DFT results

aqueous-phase Si–Cl scission of Si(OH)3-Cl by the OH⁻ ion (adduct-free direct pathway, 1 M etchant, 3 added explicit waters) was studied in ωB97M-V/SMD//B3LYP-D4 (remark: this method missed its lab check), where its electronic energy of the reactant complex relative to the separated reactants equals -103.4 kJ/mol, its electronic energy of the transition state relative to the separated reactants (Si-O forms, Si-Cl breaks and 2 H transfers) equals -58.0 kJ/mol and its electronic energy of the product complex relative to the separated reactants equals -196.4 kJ/mol.

the aqueous cleavage of the Si-O bond of Si(CH3)2-O in the ring Si(CH3)2O(SiH2O)2 (a cluster model of a low-k organosilicate) by water (helped by H3PO4) (adduct-free direct pathway, 1 M etchant, 3 added explicit waters) was studied in ωB97M-V/SMD//B3LYP-D4 (remark: this method missed its lab check), where its electronic energy of the reactant complex relative to the separated reactants equals -37.9 kJ/mol, its electronic energy of the transition state relative to the separated reactants (Si-O forms, Si-O breaks and 2 H transfers) equals 33.4 kJ/mol and its electronic energy of the product complex relative to the separated reactants equals -41.0 kJ/mol.

HF-assisted hydrolysis of the Si–O bond in the SiO2 cluster model Si(OSiH3)2(OH)-OSiH3 in aqueous solution (with 3 extra explicit water molecules and 1 M etchant, via an associative route) was studied in ωB97M-V/SMD//B3LYP-D4 (remark: this method missed its lab check), where its electronic energy of the reactant complex relative to the separated reactants equals -39.6 kJ/mol, its electronic energy of the first transition state relative to the separated reactants (Si-O forms) equals -9.9 kJ/mol, its electronic energy of the intermediate relative to the separated reactants (adduct) equals -15.1 kJ/mol, its electronic energy of the second transition state relative to the separated reactants (Si-O breaks and 2 H transfers) equals 19.7 kJ/mol and its electronic energy of the product complex relative to the separated reactants equals -25.5 kJ/mol.

the aqueous cleavage of the Ge-H bond of GeH(GeH3)2-H (a cluster model of germanium) by water (helped by NH3) (3 further explicit waters, etchant at 1 mol/L, direct path with no adduct) was studied in ωB97M-V/SMD//B3LYP-D4 (remark: this method missed its lab check), where its electronic energy of the reactant complex relative to the separated reactants equals -29.5 kJ/mol, its electronic energy of the transition state relative to the separated reactants (Ge-O forms, Ge-H breaks and H transfer) equals 107.4 kJ/mol and its electronic energy of the product complex relative to the separated reactants equals -2.5 kJ/mol.

H2PO4⁻ attack on a Hf(OH)3-OHf(OH)3 cluster representing HfO2 with Hf–O bond rupture in aqueous medium (3 additional explicit waters, etchant concentration 1 mol/L, via initial coordination of the entering group to the metal) was studied in ωB97M-V/SMD//B3LYP-D4 (remark: this method missed its lab check; includes the metal's uptake of water; the metal may hold too few waters; forms with a further bridge, which can be much lower, were left out), where its electronic energy of the reactant complex relative to the separated reactants equals -138.6 kJ/mol, its electronic energy of the first transition state relative to the separated reactants (Hf-O forms) equals -147.4 kJ/mol, its electronic energy of the first intermediate relative to the separated reactants (with the bond whole and a new group other than water on the metal) equals -157.8 kJ/mol, its electronic energy of the second transition state relative to the separated reactants (H transfer) equals -156.0 kJ/mol, its electronic energy of the second intermediate relative to the separated reactants (with the bond whole and a new group other than water on the metal) equals -205.6 kJ/mol and its electronic energy of the third transition state relative to the separated reactants (2 H transfers) equals -149.5 kJ/mol.

HF2⁻ attack on a Si(CH3)(NH2)2-NHSiH3 cluster representing SiCN with Si–N bond rupture in aqueous medium (with 3 extra explicit water molecules and 1 M etchant, via an associative route) was studied in ωB97M-V/SMD//B3LYP-D4 (remark: this method missed its lab check), where its electronic energy of the reactant complex relative to the separated reactants equals -54.1 kJ/mol, its electronic energy of the first transition state relative to the separated reactants (Si-F forms) equals -48.7 kJ/mol, its electronic energy of the first intermediate relative to the separated reactants (adduct) equals -103.7 kJ/mol, its electronic energy of the second transition state relative to the separated reactants (2 H transfers) equals -20.3 kJ/mol, its electronic energy of the second intermediate relative to the separated reactants (adduct) equals -25.3 kJ/mol and its electronic energy of the third transition state relative to the separated reactants (H transfer) equals -21.0 kJ/mol.

Within ωB97M-V/SMD//B3LYP-D4, OH⁻ attack on a Ga(OH)2(H2O)-SbH2 cluster representing GaSb with Ga–Sb bond rupture in aqueous medium (3 additional explicit water molecules, 1 M etchant, hydrolysis) (remark: this method missed its lab check; includes the metal's uptake of water; the metal may hold too few waters) is found to have an electronic energy of the reactant complex relative to the separated reactants of -129.0 kJ/mol, an electronic energy of the first transition state relative to the separated reactants (Ga-O forms and Ga-Sb breaks) of -52.2 kJ/mol, an electronic energy of the intermediate relative to the separated reactants (with the bond broken and no new group other than water on the metal) of -63.2 kJ/mol, an electronic energy of the second transition state relative to the separated reactants (H transfer) of -35.7 kJ/mol and an electronic energy of the product complex relative to the separated reactants of -108.5 kJ/mol.

Within ωB97M-V/SMD//B3LYP-D4, the aqueous-phase F⁻ attack that cleaves the Si–N bond of the SiN_x model cluster Si(NHSiH3)2F-NHSiH3 (with 3 extra explicit water molecules and 1 M etchant, via an associative route) (remark: this method missed its lab check) is found to have an electronic energy of the reactant complex relative to the separated reactants of -38.9 kJ/mol, an electronic energy of the first transition state relative to the separated reactants (Si-O forms and H transfer) of -8.3 kJ/mol, an electronic energy of the first intermediate relative to the separated reactants (adduct) of -36.4 kJ/mol, an electronic energy of the second transition state relative to the separated reactants (2 H transfers) of 6.5 kJ/mol, an electronic energy of the second intermediate relative to the separated reactants (adduct) of -57.5 kJ/mol and an electronic energy of the third transition state relative to the separated reactants (Si-F forms) of -4.4 kJ/mol.

Within ωB97M-V/SMD//B3LYP-D4, HF2⁻ attack on a Si(CH3)3-NHSiH3 cluster representing SiCN with Si–N bond rupture in aqueous medium (with 3 extra explicit water molecules and 1 M etchant, via an associative route) (remark: this method missed its lab check) is found to have an electronic energy of the reactant complex relative to the separated reactants of -34.2 kJ/mol, an electronic energy of the first transition state relative to the separated reactants (Si-F forms) of 12.9 kJ/mol, an electronic energy of the intermediate relative to the separated reactants (adduct) of -21.3 kJ/mol, an electronic energy of the second transition state relative to the separated reactants (Si-N breaks) of -19.5 kJ/mol and an electronic energy of the product complex relative to the separated reactants of -65.0 kJ/mol.

Within ωB97M-V/SMD//B3LYP-D4, the oxidative reaction between the HO2⁻ ion and the Si–H bond of SiH(SiH3)2–H (a molecular model of silicon) in aqueous medium (3 additional explicit water molecules, 1 M etchant, stepwise oxidation) (remark: this method missed its lab check) is found to have an electronic energy of the reactant complex relative to the separated reactants of -29.3 kJ/mol, an electronic energy of the first transition state relative to the separated reactants (Si-O forms) of -27.2 kJ/mol, an electronic energy of the intermediate relative to the separated reactants (adduct) of -34.7 kJ/mol and an electronic energy of the product complex relative to the separated reactants of -463.8 kJ/mol.

Si nitride Si-N bond cleavage by HF + H3O⁺ (Si(NH2)3-NHSiF3 cluster, water as solvent) (3 additional explicit water molecules, 1 M preassociated etchant, associative pathway) was studied in ωB97M-V/SMD//B3LYP-D4 (remark: this method missed its lab check), where its electronic energy of the reactant complex relative to the separated reactants equals -90.2 kJ/mol, its electronic energy of the first transition state relative to the separated reactants (Si-O forms and H transfer) equals -73.9 kJ/mol, its electronic energy of the first intermediate relative to the separated reactants (adduct) equals -121.4 kJ/mol, its electronic energy of the second transition state relative to the separated reactants (2 H transfers) equals -120.6 kJ/mol, its electronic energy of the second intermediate relative to the separated reactants (adduct) equals -170.2 kJ/mol and its electronic energy of the third transition state relative to the separated reactants (H transfer) equals -148.5 kJ/mol.

Within ωB97M-V/SMD//B3LYP-D4, the aqueous cleavage of the Si-O bond of Si(C2H5)(OH)2-OSiH3 (a cluster model of a low-k film or a silane's monolayer) by acid hydrolysis with H3O⁺ (with 3 extra explicit water molecules and 1 M etchant, via an associative route) (remark: this method missed its lab check; probably too high, as the hydronium must stay beside the bond) is found to have an electronic energy of the reactant complex relative to the separated reactants of -39.7 kJ/mol, an electronic energy of the first transition state relative to the separated reactants (Si-O forms and 2 H transfers) of 21.2 kJ/mol, an electronic energy of the intermediate relative to the separated reactants (adduct) of 18.6 kJ/mol, an electronic energy of the second transition state relative to the separated reactants (Si-O breaks and H transfer) of 26.0 kJ/mol and an electronic energy of the product complex relative to the separated reactants of -17.4 kJ/mol.

the aqueous cleavage of the Si-Si bond of Si(OH)-Si across the dimer of a nine-atom cage cut from Si(100) and capped with H (a cluster model of silicon) by water (3 additional explicit water molecules, pure water, direct pathway without an adduct) was studied in ωB97M-V/SMD//B3LYP-D4 (remark: this method missed its lab check), where its electronic energy of the reactant complex relative to the separated reactants equals -36.1 kJ/mol, its electronic energy of the first transition state relative to the separated reactants (Si-O forms, Si-Si breaks and H transfer) equals 33.9 kJ/mol, its electronic energy of the intermediate relative to the separated reactants (with the bond broken and a new group on the center) equals 10.3 kJ/mol, its electronic energy of the second transition state relative to the separated reactants (2 H transfers) equals 31.5 kJ/mol and its electronic energy of the product complex relative to the separated reactants equals -117.3 kJ/mol.

Within ωB97M-V/SMD//B3LYP-D4, the aqueous cleavage of the Si-O bond of SiF2-O in the ring SiF2O(SiH2O)4 (a cluster model of SiO2) by acid hydrolysis with H3O⁺ (with 3 extra explicit water molecules and 1 M etchant, via an associative route) (remark: this method missed its lab check; probably too high, as the hydronium must stay beside the bond) is found to have an electronic energy of the reactant complex relative to the separated reactants of -30.3 kJ/mol, an electronic energy of the first transition state relative to the separated reactants (Si-O forms) of -11.7 kJ/mol, an electronic energy of the first intermediate relative to the separated reactants (adduct) of -25.8 kJ/mol, an electronic energy of the second transition state relative to the separated reactants (H transfer) of 5.4 kJ/mol, an electronic energy of the second intermediate relative to the separated reactants (adduct) of 4.1 kJ/mol and an electronic energy of the third transition state relative to the separated reactants (H transfer) of 12.0 kJ/mol.

Si-H bond cleavage in Si(OSiH3)(SiH3)2-H (cluster model of Si native oxide) by aqueous OH⁻ (with 3 extra explicit water molecules and 1 M etchant, via an associative route) was studied in ωB97M-V/SMD//B3LYP-D4 (remark: this method missed its lab check), where its electronic energy of the reactant complex relative to the separated reactants equals -24.3 kJ/mol, its electronic energy of the first transition state relative to the separated reactants (Si-O forms and H transfer) equals -29.5 kJ/mol, its electronic energy of the intermediate relative to the separated reactants (adduct) equals -69.8 kJ/mol, its electronic energy of the second transition state relative to the separated reactants (Si-H breaks and 2 H transfers) equals -22.9 kJ/mol and its electronic energy of the product complex relative to the separated reactants equals -128.4 kJ/mol.

the HF-assisted aqueous-phase reaction Ge(GeH3)(OH)2-GeH3 + H2O (Ge–Ge cleavage, Ge cluster model) (adduct-free direct pathway, 1 M etchant, 3 added explicit waters) was studied in ωB97M-V/SMD//B3LYP-D4 (remark: this method missed its lab check), where its electronic energy of the reactant complex relative to the separated reactants equals -50.9 kJ/mol, its electronic energy of the first transition state relative to the separated reactants (Ge-O forms, Ge-Ge breaks and 3 H transfers) equals 85.6 kJ/mol, its electronic energy of the intermediate relative to the separated reactants (with the bond broken and a new group on the center) equals 82.0 kJ/mol, its electronic energy of the second transition state relative to the separated reactants (2 H transfers) equals 88.0 kJ/mol and its electronic energy of the product complex relative to the separated reactants equals -41.8 kJ/mol.